DFT results

* removal of one neutral fluorine atom from SiHFI2⁺ in vacuum to leave SiHI2⁺: ωB97M-V//ωB97X-D3(BJ) (remark: not checked against measurements) dissociation energy at 0 K 4.15 eV
* perovskite BaTiO3, (001) film at -1% biaxial strain, space group P4mm: DFT (LDA) (remark: not checked against measurements; functionals give different space groups) computed electronic band gap 1.8 eV
* Si in place of one Ti atom 1.8 Å below the Si-terminated C54-TiSi2(111) surface, off-site relaxation of Si, indices for a cell with a < b < c: RPBE on rescaled rev-vdW-DF2 geometries (remark: the same calculation in rev-vdW-DF2 missed its lab check on pure metals; the clean surface is partly reconstructed) formation energy of substitutional Si on the Ti site (referenced to the elemental solids) 3.50 eV, energy of the impurity at this site relative to the same kind of site 4.7 Å deep (negative means more stable here) -0.46 eV
* Si(100)-(2×1), with one H on each dimer atom, inhibitor layer of ethanol (bound by EtOH → C2H5O* + H*, opening a bond of the surface), 1.18 nm² cell: HSE06-D3(BJ)//r²SCAN+rVV10 (remark: r2SCAN+rVV10 missed its lab check on layers' densities and losses; this layer may not form) reaction energy per added molecule from 0 to 0.8 per nm² -0.86 eV, reaction energy per added molecule from 0.8 to 1.7 per nm² -1.02 eV, reaction energy per added molecule from 1.7 to 2.5 per nm² -0.49 eV, reaction energy per added molecule from 2.5 to 3.4 per nm² -0.54 eV